First-principles data

LiHCO3 (space group P-1), scheme: MBD-FI, parts: layers; HSE06 without dispersion (on r²SCAN+rVV10's structures); E_exf (HSE06, no dispersion): 46.9 meV/Å^2
r-BS (space group R-3m), scheme: MBD-FI, parts: layers; the tool for HSE06 with many-body dispersion; E_exf (HSE06, no dispersion): -4.5 meV/Å^2
BiS₂ (space group C2/m), scheme: MBD-FI, parts: layers; HSE06 without dispersion (on r²SCAN+rVV10's structures); E_exf (HSE06, no dispersion): 14.9 meV/Å^2
Ga2TeSe (space group R3m), scheme: MBD-FI, parts: layers; HSE06 without dispersion (on r²SCAN+D3's structures); E_exf (HSE06, no dispersion): -1.2 meV/Å^2
Co₆Ta₂O₉(TeO₃)₂ (space group R32), scheme: MBD-FI, parts: layers; HSE06 without dispersion (on r²SCAN+U+rVV10's structures); E_exf (HSE06, no dispersion): -4.1 meV/Å^2
Li₂H₄TeO₆ (space group C2/m), scheme: MBD-FI, parts: layers; HSE06 without dispersion (on r²SCAN+D4's structures); E_exf (HSE06, no dispersion): 36.8 meV/Å^2
ScSbO₃ (space group R3̄), scheme: MBD-FI, parts: layers; HSE06 without dispersion (on r²SCAN+rVV10's structures); E_exf (HSE06, no dispersion): -2.9 meV/Å^2
MoSiN₃H (space group R3m), scheme: MBD-FI, parts: layers; HSE06 without dispersion (on r²SCAN+D4's structures); E_exf (HSE06, no dispersion): 13.5 meV/Å^2
pyrochroite Mn(OH)₂ (space group P3̄m1), scheme: MBD-FI, parts: layers; HSE06 without dispersion (on r²SCAN+U+rVV10's structures); E_exf (HSE06, no dispersion): 9.6 meV/Å^2
HfTe₃ (space group P2₁/m), scheme: MBD-FI, parts: layers; HSE06 without dispersion (on r²SCAN+D4's structures); E_exf (HSE06, no dispersion): 3.0 meV/Å^2
GaAlSe3 (space group P31c), scheme: MBD-FI, parts: layers; HSE06 without dispersion (on r²SCAN+rVV10's structures); E_exf (HSE06, no dispersion): 2.9 meV/Å^2
Nb₄S₉ (space group R3m), scheme: MBD-FI, parts: layers; HSE06 without dispersion (on r²SCAN+rVV10's structures); E_exf (HSE06, no dispersion): -4.9 meV/Å^2
SbO₂(OH) (space group P1̄), scheme: MBD-FI, parts: layers; HSE06 without dispersion (on r²SCAN+D4's structures); E_exf (HSE06, no dispersion): 15.0 meV/Å^2
MgSnO₂(OH)₂ (space group C2/m), scheme: MBD-FI, parts: layers; HSE06 without dispersion (on r²SCAN+rVV10's structures); E_exf (HSE06, no dispersion): 45.1 meV/Å^2
BeSO4 (space group R-3), scheme: MBD-FI, parts: layers; HSE06 without dispersion (on r²SCAN+rVV10's structures); E_exf (HSE06, no dispersion): -4.2 meV/Å^2
ordered TaTe₀.₂₅S₁.₇₅ (space group P3m1), scheme: MBD-FI, parts: layers; HSE06 without dispersion (on r²SCAN+rVV10's structures); E_exf (HSE06, no dispersion): -0.7 meV/Å^2